Computed values

| Crystal | System | Functional | Remark | Segregation energy from a substitutional site in bulk RhAl (negative if bound) [eV] |
|---|---|---|---|---|
| Σ5 (310)[001] symmetric tilt coincidence-site-lattice boundary in CsCl-type RhAl with Si occupying the Al site | substituted for Al where the boundary is most open, one solute atom per 0.84 nm² of grain boundary | DFT-r2SCAN | not checked against measurements | -0.18 |